Calculated properties

At the r²SCAN+rVV10 level, a sheet of Ge2Sb4SeTe7 [Cm] (1 layer) (remark: doubtful) shows an ionization potential of 4.62 eV. At the rVV10 level, a sheet of WMoO6 [Pm] (2 layers) (remark: doubtful) shows an ionization potential of 8.85 eV. At the r²SCAN+rVV10 level, a thin (11-20)-oriented layer of GeTe (about 8 Å thick, with Pb for the outermost Ge) shows an ionization potential of 4.33 eV. According to GGA-PBEsol, the (010) surface of Sb4S3Te3 [Cm] (4.1 Å film) has an ionization potential of 5.06 eV. According to HSE06@PBE, the (100) face of O3SnZn [C2/m, No. 12] (18.9 Å film) has an ionization potential of 7.61 eV. According to HSE06@PBE, the (010) face of AlAs2K2Na [Ibam, No. 72] (22.7 Å film) has an ionization potential of 2.40 eV. At the HSE06@PBE level, the (001) face of monoclinic AlGaO3 (16.5 Å film) shows an ionization potential of 8.15 eV. According to PBE+D3, the (001) face of BrCl2K3 [Immm, No. 71] (6.9 Å film) has an ionization potential of 5.43 eV.